Computed values

compound & symmetry & case & theory & work function [eV] \\
\hline
RuFe$_{4}$Si$_{5}$(100) slab & Pmma & without spin polarization & DFT-PBEsol & 5.02 \\
IrO$_{3}$(11$\bar{2}$0) slab & R$\bar{3}$c & - & DFT (r2SCAN) & 6.79 \\
Sn$_{3}$In$_{3}$Li$_{2}$(01$\bar{1}$2) slab & R$\bar{3}$m & - & DFT (r2SCAN) & 3.75 \\
Ti$_{2}$LiCO$_{2}$(01$\bar{1}$2) slab & P$\bar{3}$m1 & - & DFT (r2SCAN) & 3.12 \\